Calculated properties

LiPF in P-3m1, #164
functional: r2SCAN+rVV10
energy above the convex hull: 93 meV per atom
E_coh per atom: 4.06 eV/atom
theoretical density: 2.28 g/cm3